Task: estimate the r²SCAN+rVV10 result for individual Nb atom on free-standing graphene with a pore-6 defect (six atoms of one ring removed) and 6 N substitutionals on the rim sites (as-landed position, N_sheet = 66 with PBC).
Answer: work function (on the atom's side) 4.05 eV

Task: estimate the rev-vdW-DF2//r²SCAN+rVV10 result for the RuAl(110) surface carrying 12.0 adsorbed chlorine atoms per nm², with no adsorbates beforehand (A = 1.00 nm² per surface cell) (remark: a rebuilt layer, which a real surface needn't reach; r2SCAN+rVV10 missed its lab check on level shifts; r2SCAN+rVV10's magnetism here may be an artefact).
Answer: work function 6.72 eV and change in work function from the unmodified surface 1.79 eV

Q: What does rev-vdW-DF2 give for an adlayer of Cp on Si-terminated C49-TiSi2(021) (axes a < c < b) (lateral cell area: 1.36 nm²)?
A: The work function (0.7 per nm²) is 4.55 eV, the mean Bader charge per adsorbate (0.7 per nm²) is -0.61 e, the work function (1.5 per nm²) is 4.25 eV, the mean Bader charge per adsorbate (1.5 per nm²) is -0.64 e, the work function (2.2 per nm²) is 4.00 eV and the mean Bader charge per adsorbate (2.2 per nm²) is -0.95 e.

Task: estimate the rev-vdW-DF2 result for an adlayer of dmpd on Ru(10-11) (1.59 nm² cell, dmpd: 2,4-dimethylpentadienyl).
Answer: work function (2.5 per nm²) 3.46 eV and mean Bader charge per adsorbate (2.5 per nm²) -0.68 e

Q: What does r²SCAN+rVV10 give for Ru on Au(111) in pseudomorphic registry (3 atomic layers)?
A: The work function is 4.81 eV, the shortest distance from the first layer to substrate Au is 2.81 Å, the Bader charge per atom of the first layer is 0.10 e, the magnitude of the top layer's Hirshfeld spin moment per atom is 0.00 μB and the top layer's d-band centre relative to the Fermi level is -1.42 eV.

Q: What does RPBE on rescaled r²SCAN geometries give for a freestanding 0.51-nm-thick (111)-oriented thin film of cubic CoSi2 (Fm-3m, No. 225) (5 atomic planes thick, silicon outermost on each side, initially 1.53 Å from the silicon plane beneath) (remark: this method missed its lab check on elements' work functions)?
A: The work function is 5.43 eV.

Q: What does RPBE on rescaled r²SCAN geometries give for a freestanding 1.07-nm-thick (111)-oriented thin film of cubic NiAl (Pm-3m, No. 221) (13 atomic layers thick, Al-terminated top and bottom, top side covered with 7.1 ordered Cl adatoms per nm²) (remark: this method missed its lab check on elements' work functions)?
A: The work function (mean of the top and bottom faces) is 5.29 eV.

Q: What does rev-vdW-DF2 give for an adlayer of Cp on Rh(111) (1.57 nm² cell)?
A: The work function (2.5 per nm²) is 3.81 eV, the mean Bader charge per adsorbate (2.5 per nm²) is -0.25 e, the work function (3.2 per nm²) is 3.68 eV and the mean Bader charge per adsorbate (3.2 per nm²) is -0.27 e.

Task: estimate the rev-vdW-DF2 result for the CH3C(ads) layer on TaN(10-11) (ε phase, N-term.) (lateral cell area: 1.12 nm²).
Answer: work function (0.9 per nm²) 4.15 eV, mean Bader charge per adsorbate (0.9 per nm²) -1.11 e, work function (3.6 per nm²) 3.81 eV, mean Bader charge per adsorbate (3.6 per nm²) -1.12 e, work function (5.4 per nm²) 3.93 eV and mean Bader charge per adsorbate (5.4 per nm²) -0.76 e

Q: What does rev-vdW-DF2 give for the Si-terminated PtSi(011) surface with adsorbed Pt atoms (lattice axes b < a < c) (lateral cell area: 1.58 nm²) (remark: the surface itself rearranges; at best metastable in rev-vdW-DF2; lies above a mixture of thinner and denser layers in rev-vdW-DF2)?
A: The work function (5.1 per nm²) is 5.22 eV and the mean Bader charge per adsorbate (5.1 per nm²) is -0.59 e.

Q: What does rev-vdW-DF2 give for an adlayer of CH3O on Hf/N-terminated HfN(100) (1.03 nm² cell) (remark: the surface itself rearranges; lies above a mixture of thinner and denser layers in rev-vdW-DF2; the program warned about an electronic state)?
A: The work function (10.7 per nm²) is 3.13 eV and the mean Bader charge per adsorbate (10.7 per nm²) is -0.61 e.

Q: What does rev-vdW-DF2 give for the Cl(ads) layer on the Mo/Si-terminated (110) facet of tetragonal MoSi2 (lateral cell area: 1.25 nm²)?
A: The work function (0.8 per nm²) is 4.86 eV, the mean Bader charge per adsorbate (0.8 per nm²) is -0.56 e, the work function (3.2 per nm²) is 5.84 eV, the mean Bader charge per adsorbate (3.2 per nm²) is -0.52 e, the work function (5.6 per nm²) is 6.50 eV and the mean Bader charge per adsorbate (5.6 per nm²) is -0.49 e.

Q: What does r²SCAN+rVV10 give for single Y adatom on suspended graphene with a 555-777 divacancy (3 pentagons, 3 heptagons) (as-landed position, N_sheet = 70 with PBC) (remark: an electronic state is unsure)?
A: The work function (on the atom's side) is 3.32 eV.

Task: estimate the RPBE//r²SCAN+rVV10 result for bare Cu(111) following oxygen adsorption, 13.7 × 10¹⁴ cm⁻² O added (A = 0.66 nm² per surface cell) (remark: a rebuilt layer, which a real surface needn't reach; r2SCAN+rVV10 missed its lab check on level shifts).
Answer: work function 4.93 eV and change in work function from the unmodified surface 0.27 eV

Task: estimate the r²SCAN+rVV10 result for Ti on Au(110) in pseudomorphic registry (3 atomic layers).
Answer: work function 3.42 eV, shortest distance from the first layer to substrate Au 2.77 Å, Bader charge per atom of the first layer 0.94 e, magnitude of the top layer's Hirshfeld spin moment per atom 0.16 μB and top layer's d-band centre relative to the Fermi level 1.09 eV

Q: What does rev-vdW-DF2 give for an adlayer of NO on Mo(110) (1.12 nm² cell)?
A: The work function (0.9 per nm²) is 4.97 eV, the mean Bader charge per adsorbate (0.9 per nm²) is -1.42 e, the work function (3.6 per nm²) is 5.36 eV, the mean Bader charge per adsorbate (3.6 per nm²) is -1.40 e, the work function (5.3 per nm²) is 5.62 eV and the mean Bader charge per adsorbate (5.3 per nm²) is -1.36 e.

Q: What does rev-vdW-DF2 give for the Al(CH3) adlayer on the Al-terminated Al3Ti(110) surface (lateral cell area: 1.4 nm²)?
A: The work function (0.7 per nm²) is 4.17 eV, the mean Bader charge per adsorbate (0.7 per nm²) is -0.06 e, the work function (2.9 per nm²) is 4.25 eV, the mean Bader charge per adsorbate (2.9 per nm²) is 0.00 e, the work function (4.3 per nm²) is 4.42 eV and the mean Bader charge per adsorbate (4.3 per nm²) is 0.04 e.

Task: estimate the rev-vdW-DF2 result for CN(ads) on CoAl(110), mixed Al–Co termination (lateral cell area: 0.91 nm²) (remark: may be far too high, as forms that rebuild the surface were set aside).
Answer: work function (12.1 per nm²) 7.89 eV and mean Bader charge per adsorbate (12.1 per nm²) -0.92 e

Q: What does PBEsol on rescaled r²SCAN geometries give for a freestanding 0.69-nm-thick (11-20)-oriented thin film of hexagonal Os (P6_3/mmc, No. 194) (thickness of 5 atomic planes) (remark: this method missed its lab check on elements' work functions)?
A: The work function is 4.90 eV.

Q: What does rev-vdW-DF2 give for NH(ads) on Al3Sc(111), mixed Al–Sc termination (lateral cell area: 1.16 nm²)?
A: The work function (0.9 per nm²) is 4.21 eV, the mean Bader charge per adsorbate (0.9 per nm²) is -1.56 e, the work function (3.4 per nm²) is 3.64 eV, the mean Bader charge per adsorbate (3.4 per nm²) is -1.59 e, the work function (5.2 per nm²) is 3.17 eV and the mean Bader charge per adsorbate (5.2 per nm²) is -1.58 e.

Q: What does r²SCAN+rVV10 give for an inhibitor layer of pyridine (bound by pyridine → C5H4N* + ½ H2) on bare (100) face of TiN (surface cell area 1.78 nm², 0.6 molecules nm⁻²) (remark: its electronic state is in doubt)?
A: The work function is 2.77 eV.

Task: estimate the rev-vdW-DF2 result for EtCp/Ni(111) (lateral cell area: 0.85 nm²).
Answer: work function (1.2 per nm²) 4.15 eV, mean Bader charge per adsorbate (1.2 per nm²) -0.30 e, work function (2.4 per nm²) 3.65 eV, mean Bader charge per adsorbate (2.4 per nm²) -0.41 e, work function (3.5 per nm²) 3.50 eV and mean Bader charge per adsorbate (3.5 per nm²) -0.45 e

Q: What does r²SCAN+rVV10 give for Zn on Au(110) in pseudomorphic registry (1 ML film) (remark: includes a change of the substrate itself; a form with a torn or sheared substrate is lower)?
A: The work function is 4.25 eV, the shortest distance from the first layer to substrate Au is 2.60 Å, the Bader charge per atom of the first layer is 0.50 e and the magnitude of the top layer's Hirshfeld spin moment per atom is 0.00 μB.

Q: What does rev-vdW-DF2 give for adsorbed Al(CH3) on the (111) surface of iridium (lateral cell area: 1.03 nm²)?
A: The work function (5.8 per nm²) is 4.53 eV, the mean Bader charge per adsorbate (5.8 per nm²) is 1.34 e, the work function (6.8 per nm²) is 4.48 eV, the mean Bader charge per adsorbate (6.8 per nm²) is 1.34 e, the work function (8.7 per nm²) is 4.46 eV and the mean Bader charge per adsorbate (8.7 per nm²) is 1.32 e.